{"compound": "Ba-Rh-Au-Zn compound Ba4Rh2AuZn", "space_group": "P-6m2, #187", "system": "(11-20)-oriented surface, 6.8 Å slab", "method": "r²SCAN+rVV10", "work function [eV]": 2.61}
{"compound": "ordered MoS1.25Te0.75", "space_group": "Pm, #6", "method": "rev-vdW-DF2", "theoretical widest gap near the Fermi level [eV]": 0.597, "theoretical gap between filled and empty levels [eV]": 0.597}
{"compound": "barium copper phosphide Ba2Cu6P3", "space_group": "P-62m, #189", "method": "SevenNet-0 (machine-learned potential)", "lowest optical phonon at the zone centre (negative if imaginary) [cm⁻¹]": 53.78}
{"compound": "barium lanthanum nitride Ba2LaN2", "space_group": "C2/m, #12", "method": "r²SCAN+rVV10", "density of states within about 0.4 eV of the Fermi level [states/eV per atom]": 0.310}
{"compound": "titanium tantalum germanide TiTaGe", "space_group": "P31m, #157", "method": "AM05", "density of states within about 0.4 eV of the Fermi level [states/eV per atom]": 0.799}
{"compound": "In5GaAsPSb4", "space_group": "Cm, #8", "method": "N12", "energy of formation [eV/atom]": -0.07}
{"compound": "Ca2AsI", "space_group": "R-3m", "system": "neutral Ca vacancy, 28-atom cell", "method": "DD-r²SCANH", "theoretical widest gap near the Fermi level [eV]": 1.502, "theoretical gap between filled and empty levels [eV]": 1.202, "net spin moment of the cell [μB]": 2, "largest spin moment on one atom [μB]": 0.402}
{"compound": "Ti2RhPtCu2Al2", "space_group": "P-4m2", "method": "DFT (r2SCAN)", "lattice constant a [Å]": 4.294, "lattice constant c [Å]": 6.093}
{"compound": "LaNiAgSi2", "space_group": "P4/nmm", "system": "(100) surface, 6.3 Å film", "method": "vdW-DF3-opt1", "remark": "doubtful", "density of states within about 0.2 eV of the Fermi level [states/eV per atom]": 0.754}
{"compound": "Ca2LaFeO6", "space_group": "R-3", "method": "DFT (r2SCAN)", "remark": "not the ground state", "largest spin moment on one atom [μB]": 2.563}
{"compound": "cadmium boride CdB2", "space_group": "P6/mmm, #191", "method": "BLYP", "density of states within about 0.4 eV of the Fermi level [states/eV per atom]": 0.238}
{"compound": "yttrium gallium tin germanide Y2GaSnGe", "space_group": "P2_1/m, #11", "system": "neutral Ga monovacancy, vs. pure elements, 30 atoms/cell", "method": "DFT (LDA)", "remark": "doubtful: it includes the strain energy of another functional's geometry", "defect formation energy [eV]": 1.33}
{"compound": "ordered Ta1.5Nb0.5VC3", "space_group": "P3m1, #156", "method": "DFT (r2SCAN)", "lattice constant a [Å]": 3.102, "lattice constant c [Å]": 15.04}
{"compound": "In3AlN3As", "space_group": "Pm, #6", "system": "Te substituting for As, 1 in every 4 substituted", "method": "MACE-MPA-0 (machine-learned potential)", "substitution energy [eV]": 0.43}
{"compound": "CuGaSiSe4", "space_group": "I-4, #82", "system": "Cd substituting for Ga, 1 in every 5 substituted", "method": "PET-MAD-S 1.6 (machine-learned potential)", "substitution energy [eV]": 0.51}
{"compound": "Zr2In", "space_group": "C2/m", "system": "(001) surface, 20.7 Å film", "method": "hybrid DFT (HSE06)", "work function [eV]": 3.58}